Calculated properties

[r2SCAN on HSE06 geometries] C [Fd-3m], Si on C's site next to a vacancy of C, charge -1, spin 1/2, about C2h symmetry, nucleus: C with 4 C at 1.52 to 1.56 Å, 1.52 Å from the atom with the most spin, mean of 4 alike: atomic spin population (Voronoi partitioning) = 0.008 electrons
[LDA on r2SCAN+rVV10 geometries] a shorted capacitor of polar (Pca21) Hf0.5Zr0.5O2 (001) between Mo(110) electrodes, 8 cation planes thick, ordered alloy, bcc Mo strained to fit the film, abrupt single-domain model, polarization counted from cubic fluorite, with Mo in place of all the outermost cations and 1 O added for each outermost cation at its top interface, at the bottom electrode (remark: the same calculation in r2SCAN+rVV10 missed its lab check; sensitive to spin; includes any change in the interface's bonding): ΔΦB for electrons (P away from electrode − P toward electrode) = 0.22 eV
[ωB97X-D3(BJ)] vapor-phase ligand metathesis of IrHF5 with AlH3 giving IrH2F4 and AlH2F: reacting Ir-F bond length in reactant 1 = 1.91 Å, Mayer bond index for the Ir-F bond that reacts in the first reactant = 0.77, Ir partial charge in the first reactant (Hirshfeld scheme) = 0.77 e, R_Al–H (reacting bond in reactant 2) = 1.59 Å, MBO(Al–H) for the reacting bond in the second reactant = 0.95, Al Hirshfeld charge (reactant 2) = 0.49 e
[LAK on r2SCAN geometries] Sn-doped MgZnO2 (Pmc2₁), 12.5% Sn_Zn, 2.6×10²¹ cm⁻³, ordered alloy, neutral dopants in a periodic supercell, undoped r2SCAN lattice parameters, without SOC (remark: not checked against measurements; the host is distorted throughout the cell): average energy of the Sn p states in the conduction band above the VB edge = 5.70 eV, bottom of the Sn p level in the conduction band (above the valence band edge) = 4.99 eV, Sn p level top in the CB, measured from the VBM = 7.20 eV, Sn p level filling (conduction band) = 0.0 %, share on Sn of the Sn p level in the conduction band = 32 %
[ωB97X-D3(BJ)] the gas-phase protolysis Pt(CH3)3Cp + HCl → Pt(CH3)2CpCl + CH4: entropy of reaction at 298 K and 1 bar = -17.7 J/(mol K)
[ωB97M-V/C-PCM//B3LYP-D4] Si–N bond cleavage in SiF3-NHCH3 (a cluster model of SiCN) by H3PO4 in aqueous solution, 3 additional explicit water molecules, 1 M etchant, associative pathway, not the lowest path found (remark: this method missed its lab check; rough, as a constrained structure stands in for a saddle; ωB97M-V's Si-N barriers are far below those from measured etch rates): maximum Gibbs energy rise from the reactants or any minimum to a later transition state at 25 °C = 74.1 kJ/mol
[DFT (r2SCAN)] ScAl [Pm-3m], free-standing 4.06 nm thick (110) film, 17 atomic layers (remark: not checked against measurements): E − E_bulk per atom at 0 K = 0.080 eV/atom, excess energy per unit nominal surface area at 0 K = 1.35 J m⁻²
[ωB97M-V/SMD//B3LYP-D4] Mo–O bond cleavage in MoO2(OH)-OMoO2OH (a cluster model of MoO3) by HF in aqueous solution, plus 2 explicit H2O, etchant conc. 1 M, route beginning with attachment of the incoming group to the metal (remark: this method missed its lab check; the metal has fewer neighbors than in many solids, so may react far more easily than its film; the metal may hold too few waters; ωB97M-V's barriers on metals are below measured ones; forms with a further bridge, which can be much lower, were left out): gas-phase electronic term ΔE‡_gas of the Gibbs energy of activation at 25 °C = -1.3 kJ/mol, implicit solvation term in ΔG‡ (25 °C) = 54.6 kJ/mol, ΔZPVE term in ΔG‡ (25 °C) = -9.1 kJ/mol, ΔH‡_thermal (25 °C, excl. ZPE) = -2.0 kJ/mol, entropy correction (-TΔS) to the Gibbs activation energy at 25 °C = 3.3 kJ/mol
[ωB97M-V//ωB97X-D3(BJ)] dipolar dissociation (DD) channel e⁻ + Fe(CO)4(PF3) → [PF3]⁻ + [Fe(CO)4]⁺ + e⁻ (gas phase) (remark: not checked against measurements; far from the other functionals; the double hybrid and the other functionals disagree; a ground state's spin is unsure): minimum energy thermochemically required for the reaction at 0 K = 8.73 eV
[HSE06 ΔSCF on r2SCAN+rVV10 geometries] bare β-Si3N4 (10-10) surface, Si atom (bonded to 3 C and N) of intact adsorbed SiMe3(NMe2), θ = 0.76 nm⁻² (remark: not checked against measurements; a bond of the surface opens): Si 2p3/2 binding energy shift with respect to Si bound to one N and 3 C in gaseous (dimethylamino)trimethylsilane = 1.37 eV
[DFT-LDA] planar-constrained hexagonal h-BeO with 4.17% of the cations replaced by Mg, zero external stress, random alloy modelled by one Be46Mg2O48 SQS (remark: not checked against measurements): a = 2.717 Å, c lattice parameter = 4.683 Å
[DFT (r2SCAN)] hafnium zirconium oxide (HfZrO4) [Pc, #7], Y_Zr-Mg_Hf pair, ordered alloy, lowest-energy configuration for each charge state (remark: the pair may not be bound; not checked against measurements): relaxation volume of the defect with charge -3, electron chemical potential at the VBM = 9.8 Å^3, ΔV_rel (q = -3, EF = EC) = 3.6 Å^3, strain derivative of the defect formation energy, dE_f/dε, for biaxial tension in the (001) plane, q = -3, EF at the VBM = -140 meV/%, strain sensitivity of the charged-state formation energy at the VBM, q = -3, uniaxial tensile stress along [100], signed per unit tensile strain = 24 meV/%
[optB88-vdW on rev-vdW-DF2 geometries] clean (10-10) facet of GaN, ordered monolayer of the thiol C2H6S (R-SH → RS* + H*, R = ethyl, H* on a surface anion), coverage 2.43 molecules nm⁻², 2 per surface cell (remark: not checked against measurements): reaction energy per molecule relative to the uncoated surface and gas-phase molecules (negative = favorable) = -2.93 eV
[ωB97M-V/SMD//B3LYP-D4] acidic H3O⁺-promoted hydrolysis of GeH(OH)2-GeH3 in water breaking the Ge-Ge bond (cluster model of Ge), 3 additional explicit water molecules, 1 M etchant, associative pathway, not the lowest path found (remark: this method missed its lab check; probably too high, as the hydronium must stay beside the bond; ωB97M-V's barriers for Ge and SiGe are far above those from measured etch rates): maximum Gibbs energy rise from the reactants or any minimum to a later transition state at 25 °C = 194.0 kJ/mol
[hybrid DFT (HSE06)] Si2N2O [Cmc21, #36], point defect Cr_Si, charge -1, spin 3/2, about C1 symmetry, nucleus: Si with 1 O at 1.63 Å and 3 N at 1.68 to 1.74 Å, 3.17 Å from the atom with the most spin (remark: the isotropic part lacks core polarization): ²⁹Si isotropic hyperfine coupling constant = -9.22 MHz, anisotropic ²⁹Si hyperfine constant b (A∥ = a + 2b) = -0.79 MHz
[HSE06-D3(BJ)//r2SCAN+rVV10] Si(100)-(2×1), with one H on each dimer atom, reaction Si-H* + Ge(OEt)4 → Si-Ge(OEt)3* + EtOH (ligand exchange on a hydrogen-ended surface), 1.18 nm² cell (remark: its k-points omit Γ, so the gap may be too wide): calculated band gap of the thin slab before the reaction step (surface states included) = 2.12 eV, position of the slab's highest filled level on the vacuum scale prior to the reaction step = -5.50 eV, E_LUMO of the slab vs. vacuum (before the step) = -3.38 eV, calculated thin-slab band gap including surface states after the reaction and removal of any gaseous product = 2.13 eV, energy of the slab's highest occupied state with respect to vacuum after reaction and desorption of any gaseous byproduct = -5.39 eV, energy of the slab's lowest unoccupied state relative to the vacuum level after reaction and removal of any gas-phase product = -3.27 eV
[DD-PBE0 on HSE06 geometries] indium gallium zinc oxide (InGaZnO4) [P2/m, #10], V_Zn-W_In pair, Ga and Zn ordered in rows, charge 0, spin 1/2, on the In site with 6 O at a mean 2.19 Å, about C1 symmetry, nucleus: In with 6 O at 2.15 to 2.22 Å, 3.32 Å from the atom with the most spin (remark: sensitive to the k-mesh): ¹¹⁵In nuclear quadrupole coupling constant = 165 MHz, atomic spin population (Voronoi partitioning) = 0.007 electrons
[r2SCAN+rVV10//rev-vdW-DF2] AlBr2I adsorbed on Al-terminated D023-ZrAl3(110) (remark: the same calculation in rev-vdW-DF2 missed its lab check): adsorption energy E_ads (negative = bound) = -2.57 eV, formation energy taking Al(s), HBr(g), HI(g) and H2(g) as the reference states = -5.60 eV
[r2SCAN on r2SCAN+rVV10 geometries] (101) face of alpha-cristobalite SiO2 carrying 4.9 hydroxyls per square nanometre as single silanols, Sb atom (in C2H6OSSb; bonded to O and S, and to O of the surface) of the adsorbed product of the step O-Sb(OEt)2* + H2S → O-Sb(OEt)(SH)* + EtOH (earlier: Sb(OEt)3 binds at O-H and loses OEt as EtOH), θ = 0.61 nm⁻² (remark: the product may have lower forms): Bader effective charge of antimony in the ground state = 1.73 e
[PBEsol ΔSCF on r2SCAN+rVV10 geometries] bare β-Ga2O3 (010) surface, Ti atom (in Cl3Ti; bonded to 3 Cl, and to 2 O of the surface) of the adsorbed product of the step TiCl4 → TiCl3* + Cl*, θ = 0.73 nm⁻² (remark: its lab check passed, but had no case like this; the surface is metastable, as it has a lower form; its calibration, in a metal, may not carry over; the product may have lower forms; less sure, as electrons probably drifted into a level that the hole pulls down; less sure for a transition metal in a compound): BE(Ti 2p3/2) relative to E_vac of the surface prior to adsorption (single-line experimental calibration) = 463.32 eV
[PBEsol on r2SCAN geometries] nickel silicide (Ni3Si) [Pm-3m, #221], point defect Mg_Si, chemical potentials bounded by the elemental phases or spontaneous vacancy formation, competing compounds not considered (remark: not checked against measurements): dissolution energy of Mg from bulk Mg (Ni-rich) = -0.19 eV, dissolution energy of Mg from bulk Mg (Si-rich) = 1.93 eV
[hybrid DFT (HSE06)] H_i near the a-Al2O3/bixbyite In2O3(001) interface, host a-Al2O3, depth from interface 2: 0.6 Å, bonded neighbors: 1 O at q = +1, 2 Al at q = -1 (remark: one site in one model): total spin moment in charge state 0 = 1 Bohr magnetons, IAO charge on the hydrogen atom (q = 0) = 0.05 e, Hirshfeld spin population of the most spin-polarized atom, H, charge state 0 = 0.57 Bohr magnetons
[harmonic transition-state theory on RPBE//rev-vdW-DF2] Ti(N(CH3)2)4* ⟶ Ti(N(CH3)2)3* + N(CH3)2* over Si/Ti-terminated Ti5Si3(0001) (remark: the program warned about an electronic state): log10(k1/s⁻¹), forward step, T = 200 °C = 2.7, log10(k1/s⁻¹), forward step, T = 300 °C = 4.2, log10(k1/s⁻¹), forward step, T = 400 °C = 5.3, base-10 logarithm of the per-site reverse rate constant in s⁻¹ at 300 °C and unit coverages = -4.4, log10 of the reactive sticking coefficient at 300 °C = -15.3
[rev-vdW-DF2//r2SCAN+rVV10] hydrogen-passivated Si0.5Ge0.5(100)-2×1 surface with a single H bonded to every dimer atom, etch step H2O2(g) → H2O (near the surface, with no covalent bond to it) + O (on a further Ge and its neighbour Si), with the surface's Ge-Si parted (the first reaction of H2O2 near the Si-Si back bond of (*GeH)(*Si)2SiH), near the site: one Si that starts bonded to Si at 2.35, Ge at 2.38, Ge at 2.40 and Ge at 2.41 Å, 1.22 nm² cell (remark: not checked against measurements; one random arrangement of the alloy): energy of adsorption before reaction (negative = favourable) = -0.29 eV, E(product) − E(separated reactants) = -2.36 eV
[PBEsol ΔSCF on HSE06 geometries] Al2SiO5 on (0001) GaN, added Si atom (bonded to 3 N at 1.89 to 1.91 Å; 0.7 Å into the GaN from the interface at the Ga face (0001) of GaN) at a Ga dangling bond (backed by three N) with Si in place of the Ga (charge 0; 0.7 Å into the GaN from the interface at the Ga face (0001) of GaN) in a stack (remark: atoms' shifts narrowly missed their lab check; one small model of the interface; the frozen core made Si's shifts 12% too large in test molecules; includes this model's interface dipole): Si 2p core-electron binding energy shift (ΔCEBE), zeroed at the interior average of the amorphous Al2SiO5 film without the defect = -1.94 eV, Si 2p binding energy shift due to initial-state effects, relative to the line averaged over the interior of the amorphous Al2SiO5 before the defect is introduced = -0.60 eV, ΔBE(Si 2p), final-state component, w.r.t. avg. BE inside defect-free a-Al2SiO5 = -1.34 eV
[PBEsol on HSE06 geometries] monoclinic HfO2 [P21/c, #14], Zr_Hf-Al_Hf pair, charge 0, spin 1/2, about C1 symmetry, nucleus: Zr with 7 O at 2.05 to 2.42 Å, part of the defect, 4.75 Å from the atom with the most spin (remark: a lower, rearranged state exists): CQ(⁹¹Zr) = -36.6 MHz, atomic spin population (Voronoi partitioning) = -0.001 electrons
[DFT (r2SCAN)] an O vacancy with added H and F near the interface of SiO2 on Si0.75Ge0.25(001) strained to Si, 0.3 Å into the Si0.75Ge0.25 from interface 1 (remark: one site in one model; shallow levels aren't counted): stable charge state q for EF anywhere in the Si0.75Ge0.25 band gap = 0.00 e
[BEEF-vdW + harmonic transition-state theory on rescaled rev-vdW-DF2 geometries and vibrations] migration of atomic oxygen into the Rh(211) stepped surface, 5.6 O/nm² adlayer (4/cell), weakest-bound atom, subsurface ≤ 2.15 Å deep → 2.15–4.3 Å deep, most stable site of each range, rest on the surface (remark: not checked against measurements): log₁₀ rate constant (s⁻¹) at 200 °C = -5.4, log₁₀ rate constant (s⁻¹) at 300 °C = -2.1, log₁₀ rate constant (s⁻¹) at 400 °C = 0.1
[DFT (r2SCAN)] monoclinic (P21/c) Hf0.75Zr0.25O2 with Ge on 6.25% of the cation sites, stress-free, one quasi-random Hf23Zr7Ge2O64 cell (remark: not checked against measurements): calculated band gap (counting any defect levels) = 4.19 eV
[harmonic transition-state theory on optB88-vdW//rev-vdW-DF2] reaction MoCp(CO)2(NO)* → Mo(cyclo[CCHCHCHCH])(CO)2(NO)* + H* on Mo(110) precovered with 9.1 CO per nm², surface cell area 1.75 nm² (remark: the same calculation in rev-vdW-DF2 missed its lab check on clean surfaces' barriers; an adsorbed state may be short-lived; the barrier may be too high, as the path starts above the reactants' lowest state; the layer rearranges into a higher form than its reference, and a lower one may exist; may be too fast, as any rise to the separated fragments isn't counted): log10(k1/s⁻¹), forward step, T = 200 °C = -17.2, log10(k1/s⁻¹), forward step, T = 300 °C = -12.0, log10(k1/s⁻¹), forward step, T = 400 °C = -8.3
[hybrid DFT (HSE06)] Zn_Al near the a-Al2O3/a-InGaZnO4 interface, 2.0 Å into the amorphous Al2O3 from interface 2, at a site bonded to 4 O, Fermi level at the VBM of amorphous InGaZnO4, against hcp Zn and fcc Al (remark: one site in one model; not converged with the cell's size; a hybrid's energy for a metal is a doubtful reference; not checked against measurements): formation energy (q = +1) = 5.14 eV
[rev-vdW-DF2] adsorbed SiF4 on Si-terminated Mo3Si(110) carrying 14.8 pre-adsorbed F per nm², surface cell area 1.35 nm² (remark: the surface itself rearranges; the layer rearranges into a lower form than its reference; may include a further rebuilding of the surface): sum of net atomic Bader charges over the adsorbate = 0.00 e, work-function difference between the surface with and without the adsorbate = -0.06 eV, top harmonic vibrational frequency of the adsorbed species = 994 cm-1